{"compound": "the aqueous equilibrium [Ir(H2O)6]³⁺ + C3H4N2 ⇌ [Ir(C3H4N2)(H2O)5]³⁺ + H2O", "system": "ligand, in any protonation state: imidazole", "method": "PBE0-D3(BJ)/SMD//B3LYP-D4 with 12 explicit outer waters", "remark": "the same calculation in ωB97M-V/SMD missed its lab check; the method's mean absolute error on like measurements is 3.3 log units; a structure keeps a stray imaginary mode", "log K for binding at 25 °C": 12.7}
{"compound": "aqueous equilibrium [Ce(H2O)8]³⁺ + C4H2O4²⁻ ⇌ [Ce(C4H2O4)(H2O)8]⁺", "system": "ligand, in any protonation state: maleate", "method": "r²SCAN-D4/SMD//B3LYP-D4 with 12 explicit outer waters", "remark": "the same calculation in ωB97M-V/SMD missed its lab check; the method's mean absolute error on like measurements is 2.9 log units; Ce's f orbital was held fixed, which can move it by several kJ/mol", "log K for binding at 25 °C": 4.4}
{"compound": "reaction [La(C₆H₄O₂)(H₂O)₆]⁺ + C₆H₄O₂²⁻ = [La(C₆H₄O₂)₂(H₂O)₅]⁻ + H₂O in water", "system": "ligand, in any protonation state: catecholate", "method": "ωB97M-V/SMD//B3LYP-D4 with 12 explicit outer waters", "remark": "this method missed its lab check; the method's mean absolute error on like measurements is 2.5 log units", "log K for binding at 25 °C": 7.4, "standard reaction Gibbs energy at 25 °C [kJ/mol]": -42.5}
{"compound": "the aqueous equilibrium [Mn(NO3)(H2O)5]⁺ + NO3⁻ ⇌ [Mn(NO3)2(H2O)4] + H2O", "system": "ligand, in any protonation state: nitrate", "method": "r²SCAN-D4/SMD//B3LYP-D4 with 12 explicit outer waters", "remark": "the same calculation in ωB97M-V/SMD missed its lab check; the method's mean absolute error on like measurements is 2.9 log units", "log K for binding at 25 °C": 3.2}
{"compound": "[Ru(C₂H₃N₃)(H₂O)₅]²⁺ + C₂H₃N₃ ⇌ [Ru(C₂H₃N₃)₂(H₂O)₄]²⁺ + H₂O in water", "system": "ligand, in any protonation state: 1,2,4-triazole", "method": "ωB97M-V/SMD//B3LYP-D4 with 12 explicit outer waters", "remark": "this method missed its lab check; the method's mean absolute error on like measurements is 2.5 log units", "log K for binding at 25 °C": 8.4, "standard reaction Gibbs energy at 25 °C [kJ/mol]": -47.7}
{"compound": "complex-formation step [Ru(C₂H₃O₂)(H₂O)₅]⁺ + C₂H₃O₂⁻ → [Ru(C₂H₃O₂)₂(H₂O)₄] + H₂O in aqueous medium", "system": "ligand, in any protonation state: acetate", "method": "ωB97M-V/SMD//B3LYP-D4 with 12 explicit outer waters plus a DLPNO-CCSD(T) correction found without them", "remark": "the same calculation in ωB97M-V/SMD missed its lab check; the method's mean absolute error on like measurements is 2.3 log units", "log K for binding at 25 °C": 5.2}
{"compound": "aqueous-phase conversion of [Ce(H₂O)₈]³⁺ to [Ce(C₆H₁₅NO₃)(H₂O)₅]³⁺ by uptake of neutral C₆H₁₅NO₃ and loss of 3 H₂O", "system": "ligand, in any protonation state: triethanolamine", "method": "PBE0-D3(BJ)/SMD//B3LYP-D4 with no outer waters", "remark": "the same calculation in ωB97M-V/SMD missed its lab check; the method's mean absolute error on like measurements is 10.0 log units", "log K for binding at 25 °C": 6.6}
{"compound": "the aqueous equilibrium [Ga(H2PO4)2(H2O)4]⁺ + H2PO4⁻ ⇌ [Ga(H2PO4)3(H2O)3] + H2O", "system": "ligand, in any protonation state: phosphate", "method": "r²SCAN-D4/SMD//B3LYP-D4 with no outer waters", "remark": "the same calculation in ωB97M-V/SMD missed its lab check; the method's mean absolute error on like measurements is 10.1 log units; a structure keeps a stray imaginary mode", "log K for binding at 25 °C": 9.8}
{"compound": "complexation equilibrium [Mn(C₃H₄N₂)(H₂O)₅]²⁺ + C₃H₄N₂ ⇄ [Mn(C₃H₄N₂)₂(H₂O)₅]²⁺ in water", "system": "ligand, in any protonation state: pyrazole", "method": "ωB97M-V/SMD//B3LYP-D4 with no outer waters", "remark": "this method missed its lab check; the method's mean absolute error on like measurements is 9.3 log units", "log K for binding at 25 °C": -3.0, "standard reaction Gibbs energy at 25 °C [kJ/mol]": 17.1}
{"compound": "displacement of one H₂O from aqueous [Ti(H₂O)₆]³⁺ by SO₄²⁻ to form [Ti(SO₄)(H₂O)₅]⁺", "system": "ligand, in any protonation state: sulfate", "method": "ωB97M-V/C-PCM//B3LYP-D4 with no outer waters", "remark": "the same calculation in ωB97M-V/SMD missed its lab check", "log K for binding at 25 °C": 27.7}
{"compound": "reaction [CuBr(H₂O)₄]⁺ + Br⁻ ⇌ [CuBr₂(H₂O)₃] + H₂O in aqueous solution", "method": "PBE0-D3(BJ)/SMD//B3LYP-D4 with 12 explicit outer waters", "remark": "the same calculation in ωB97M-V/SMD missed its lab check; the method's mean absolute error on like measurements is 3.3 log units", "log K for binding at 25 °C": 1.1}
{"compound": "reaction of aqueous [Sr(H₂O)₉]2+ with Br- to form [SrBr(H₂O)₇]+ and 2 H₂O", "method": "PBE0-D3(BJ)/SMD//B3LYP-D4 with 12 explicit outer waters", "remark": "the same calculation in ωB97M-V/SMD missed its lab check; the method's mean absolute error on like measurements is 3.3 log units", "log K for binding at 25 °C": 0.8}
{"compound": "ligand exchange reaction [Fe(H₂O)₆]³⁺ + C₅H₁₀NO₂S⁻ → [Fe(C₅H₁₁NO₂S)(OH)(H₂O)₄]²⁺ + H₂O in water", "system": "ligand, in any protonation state: L-methioninate", "method": "ωB97M-V/SMD//B3LYP-D4 with 12 explicit outer waters", "remark": "this method missed its lab check; the method's mean absolute error on like measurements is 2.5 log units", "log K for binding at 25 °C": 9.1, "standard reaction Gibbs energy at 25 °C [kJ/mol]": -51.9}
{"compound": "reaction [Bi(C₂H₈N₂)(H₂O)₅]³⁺ + C₂H₈N₂ ⇌ [Bi(C₂H₈N₂)₂(H₂O)₄]³⁺ + H₂O in aqueous solution", "system": "ligand, in any protonation state: ethylenediamine", "method": "LC-ωPBE-D3(BJ)/SMD//B3LYP-D4 with no outer waters", "remark": "the same calculation in ωB97M-V/SMD missed its lab check; the method's mean absolute error on like measurements is 10.4 log units", "log K for binding at 25 °C": 11.4}
{"compound": "the aqueous equilibrium [Ce(H2O)8]³⁺ + NO3⁻ ⇌ [Ce(NO3)(H2O)7]²⁺ + H2O", "system": "ligand, in any protonation state: nitrate", "method": "r²SCAN-D4/SMD//B3LYP-D4 with no outer waters", "remark": "the same calculation in ωB97M-V/SMD missed its lab check; the method's mean absolute error on like measurements is 10.1 log units; Ce's f orbital was held fixed, which can move it by several kJ/mol", "log K for binding at 25 °C": 4.0}
{"compound": "reaction [Au(C₃H₄N₂)(H₂O)₃]³⁺ + C₃H₄N₂ ⇌ [Au(C₃H₄N₂)₂(H₂O)₂]³⁺ + H₂O in aqueous solution", "system": "ligand, in any protonation state: pyrazole", "method": "r²SCAN-D4/SMD//B3LYP-D4 with no outer waters", "remark": "the same calculation in ωB97M-V/SMD missed its lab check; the method's mean absolute error on like measurements is 10.1 log units", "log K for binding at 25 °C": 14.6}
{"compound": "binding of Br⁻ to [Pd(H₂O)₄]²⁺ in aqueous solution to form [PdBr(H₂O)₃]⁺ and H₂O", "method": "ωB97M-V/SMD//B3LYP-D4 with 12 explicit outer waters plus a DLPNO-CCSD(T) correction found without them", "remark": "the same calculation in ωB97M-V/SMD missed its lab check; the method's mean absolute error on like measurements is 2.3 log units; a structure keeps a stray imaginary mode", "log K for binding at 25 °C": 8.0}
{"compound": "binding of Br⁻ to [Hg(H₂O)₆]²⁺ in aqueous solution to form [HgBr(H₂O)₅]⁺ and H₂O", "method": "PBE0-D3(BJ)/SMD//B3LYP-D4 with 12 explicit outer waters", "remark": "the same calculation in ωB97M-V/SMD missed its lab check; the method's mean absolute error on like measurements is 3.3 log units", "log K for binding at 25 °C": 8.7}
{"compound": "complex-formation step [Hg(CH₃N₅)(OH)(H₂O)₂]⁺ + CH₂N₅⁻ → [Hg(CH₂N₅)₂(H₂O)₂] + H₂O in aqueous medium", "system": "ligand, in any protonation state: 5-aminotetrazolate", "method": "LC-ωPBE-D3(BJ)/SMD//B3LYP-D4 with no outer waters", "remark": "the same calculation in ωB97M-V/SMD missed its lab check; the method's mean absolute error on like measurements is 10.4 log units", "log K for binding at 25 °C": 10.0}
{"compound": "[Co(H₂O)₆]²⁺ + C₁₀H₈N₂ = [Co(C₁₀H₈N₂)(H₂O)₄]²⁺ + 2 H₂O (aqueous)", "system": "ligand, in any protonation state: 2,2′-bipyridine", "method": "PBE0-D3(BJ)/SMD//B3LYP-D4 with no outer waters", "remark": "the same calculation in ωB97M-V/SMD missed its lab check; the method's mean absolute error on like measurements is 10.0 log units", "log K for binding at 25 °C": 11.6}
{"compound": "[Mn(C₃H₄N₂)(H₂O)₅]²⁺ + C₃H₄N₂ ⇌ [Mn(C₃H₄N₂)₂(H₂O)₄]²⁺ + H₂O in water", "system": "ligand, in any protonation state: imidazole", "method": "ωB97M-V/SMD//B3LYP-D4 with 12 explicit outer waters", "remark": "this method missed its lab check; the method's mean absolute error on like measurements is 2.5 log units", "log K for binding at 25 °C": 3.0, "standard reaction Gibbs energy at 25 °C [kJ/mol]": -17.3}
{"compound": "binding of I⁻ to [Pt(H₂O)₄]²⁺ in aqueous solution to form [PtI(H₂O)₃]⁺ and H₂O", "method": "r²SCAN-D4/SMD//B3LYP-D4 with 12 explicit outer waters", "remark": "the same calculation in ωB97M-V/SMD missed its lab check; the method's mean absolute error on like measurements is 2.9 log units", "log K for binding at 25 °C": 7.7}
{"compound": "aqueous-phase conversion of [Cr(C₂H₈NO)(OH)(H₂O)₄]³⁺ to [Cr(C₂H₇NO)(C₂H₈NO)(OH)(H₂O)₂]³⁺ by uptake of neutral C₂H₇NO and loss of 2 H₂O", "system": "ligand, in any protonation state: ethanolamine", "method": "r²SCAN-D4/SMD//B3LYP-D4 with no outer waters", "remark": "the same calculation in ωB97M-V/SMD missed its lab check; the method's mean absolute error on like measurements is 10.1 log units", "log K for binding at 25 °C": 8.7}
{"compound": "formation of [Sn(C₂H₄NO₂)₂] and 2 H₂O from [Sn(C₂H₄NO₂)(H₂O)₂]⁺ and C₂H₄NO₂⁻ in aqueous solution", "system": "ligand, in any protonation state: glycinate", "method": "ωB97M-V/SMD//B3LYP-D4 with 12 explicit outer waters plus a DLPNO-CCSD(T) correction found without them", "remark": "the same calculation in ωB97M-V/SMD missed its lab check; the method's mean absolute error on like measurements is 2.3 log units", "log K for binding at 25 °C": 6.2}
{"compound": "reaction of [La(H₂PO₄)(H₂O)₈]²⁺ with H₂PO₄⁻ in water to give [La(H₂PO₄)₂(H₂O)₆]⁺ and 2 H₂O", "system": "ligand, in any protonation state: phosphate", "method": "ωB97M-V/SMD//B3LYP-D4 with 12 explicit outer waters", "remark": "this method missed its lab check; the method's mean absolute error on like measurements is 2.5 log units", "log K for binding at 25 °C": 2.4, "standard reaction Gibbs energy at 25 °C [kJ/mol]": -13.9}
{"compound": "formation of [Zn(C₅H₇O₂)₂(H₂O)₂] and 2 H₂O from [Zn(C₅H₇O₂)(H₂O)₄]⁺ and C₅H₇O₂⁻ in aqueous solution", "system": "ligand, in any protonation state: acetylacetonate", "method": "ωB97M-V/SMD//B3LYP-D4 with 12 explicit outer waters", "remark": "this method missed its lab check; the method's mean absolute error on like measurements is 2.5 log units", "log K for binding at 25 °C": 6.2, "standard reaction Gibbs energy at 25 °C [kJ/mol]": -35.2}
{"compound": "the aqueous equilibrium [Pd(C3H4N2)(H2O)3]²⁺ + C3H4N2 ⇌ [Pd(C3H4N2)2(H2O)2]²⁺ + H2O", "system": "ligand, in any protonation state: imidazole", "method": "DLPNO-CCSD(T)/CBS//B3LYP-D4 plus ωB97M-V/SMD solvation with no outer waters", "remark": "the same calculation in ωB97M-V/SMD missed its lab check; the method's mean absolute error on like measurements is 9.5 log units", "log K for binding at 25 °C": 13.6}
{"compound": "the aqueous equilibrium [Sc(SO4)(H2O)5]⁺ + SO4²⁻ ⇌ [Sc(SO4)2(H2O)4]⁻ + H2O", "system": "ligand, in any protonation state: sulfate", "method": "PBE0-D3(BJ)/SMD//B3LYP-D4 with 12 explicit outer waters", "remark": "the same calculation in ωB97M-V/SMD missed its lab check; the method's mean absolute error on like measurements is 3.3 log units", "log K for binding at 25 °C": 3.8}
{"compound": "complex-formation step [Pd(CH₃N₅)(OH)(H₂O)₂]⁺ + CH₂N₅⁻ → [Pd(CH₂N₅)(CH₃N₅)(OH)(H₂O)] + H₂O in aqueous medium", "system": "ligand, in any protonation state: 5-aminotetrazolate", "method": "PBE0-D3(BJ)/SMD//B3LYP-D4 with no outer waters", "remark": "the same calculation in ωB97M-V/SMD missed its lab check; the method's mean absolute error on like measurements is 10.0 log units", "log K for binding at 25 °C": 13.0}
{"compound": "reaction of [Ru(C₅H₇O₂)(H₂O)₄]²⁺ with C₅H₇O₂⁻ in water to give [Ru(C₅H₇O₂)₂(H₂O)₂]⁺ and 2 H₂O", "system": "ligand, in any protonation state: acetylacetonate", "method": "LC-ωPBE-D3(BJ)/SMD//B3LYP-D4 with no outer waters", "remark": "the same calculation in ωB97M-V/SMD missed its lab check; the method's mean absolute error on like measurements is 10.4 log units", "log K for binding at 25 °C": 24.1}
{"compound": "reaction [CuBr(H₂O)₃] + Br⁻ ⇌ [CuBr₂]⁻ + 3 H₂O in aqueous solution", "method": "r²SCAN-D4/SMD//B3LYP-D4 with 12 explicit outer waters", "remark": "the same calculation in ωB97M-V/SMD missed its lab check; the method's mean absolute error on like measurements is 2.9 log units", "log K for binding at 25 °C": 2.9}
{"compound": "the aqueous equilibrium [Cu(H2O)4]⁺ + C5H10NO2S⁻ ⇌ [Cu(C5H10NO2S)(H2O)2] + 2 H2O", "system": "ligand, in any protonation state: L-methioninate", "method": "r²SCAN-D4/SMD//B3LYP-D4 with 12 explicit outer waters", "remark": "the same calculation in ωB97M-V/SMD missed its lab check; the method's mean absolute error on like measurements is 2.9 log units", "log K for binding at 25 °C": 11.7}